DFT results

HSE06 gives an interstitial Cu atom (Cu(i)) in monoclinic HfO2 (space group P21/c) (charge 0, spin 1/2, about C1 symmetry, nucleus: Hf with 7 O at 2.04 to 2.29 Å, 4.29 Å from the atom with the most spin) (remark: hardly checked against measurements for such a metal; this charge is never the stable one; the orbital term is left out, and may be large; the isotropic part lacks core polarization) a ¹⁷⁷Hf A-tensor eigenvalue of smallest magnitude of 40.5 MHz, an intermediate-magnitude principal value of the ¹⁷⁷Hf hyperfine tensor of 41.3 MHz and a ¹⁷⁷Hf HFC principal value Aii (greatest in magnitude) of 44.5 MHz.